Simulation summary

Calculations on the (10-16) surface plane of AlIrO3 (P6_3/mmc, no. 194) with r2SCAN (remark: may be polar) yield a specific surface energy of 2.33 J/m^2.

Calculations on LiCuGa2 (Fm-3m) with r²SCAN+rVV10 yield a modulus of rigidity (G) of 30 GPa and an E-modulus of 80 GPa.

With full matrix elements in PBEsol, on HSE06's bands, we obtain for boron nitride (BN) (P6_3/mmc, no. 194) (carriers: holes) a hole mobility calculated with full matrix elements of 130 cm²/Vs.

With r²SCAN+rVV10, for the best-conducting or the mean polarisation, we obtain for Cu3Ge2Li3Mg2Si (Imm2, no. 44) an Epl of the lowest plasmon mode (best-conducting or average polarization) of 1.89 eV.

Calculations on Th4CHS (Imma) with r2SCAN yield a bulk modulus B0 of 86 GPa.

With a photodiode's simulation (drift-diffusion, with G0W0's gap, HSE06's carriers and r²SCAN's spectrum), we obtain for Ge31Si (I-43m) (wavelength: 940, thickness: 600, diameter: 5, bias: 1.2, gap: G0W0, bands: hse06) a photodiode 3 dB bandwidth of 155.23 GHz, a quantum efficiency at a wavelength of 940 nm of 81 %, an efficiency-bandwidth product of 125.41 GHz and a photodiode saturation current density of 66966.6 A/cm².

With r2SCAN, we obtain for In2P3N7 (P-421m) a bulk modulus B0 of 196 GPa.

With r²SCAN+U, with HSE06's ε∞, we obtain for AlB2FeO6 (R-3, no. 148) a highest zone-centre vibrational frequency including the LO shift of 1418 1/cm.

Calculations on CoO2 (Pnnm) with r2SCAN yield a ΔHf of -1.12 eV per atom.

With PBEsol with the coupling to phonons, we obtain for B5CMg3 (P-6m2, no. 187) an electronic specific heat coefficient γ of 5.21 mJ/(mol K²).

With r²SCAN+rVV10, we obtain for the (0 1 0) surface plane of Cl5CsI2 (P-1, no. 2) a specific surface energy of 0.12 J/m^2.

With r²SCAN+D4, we obtain for the (01-13) surface plane of Ag2Li4Te3 (P-3m1, no. 164) a specific surface energy of 0.39 J/m^2.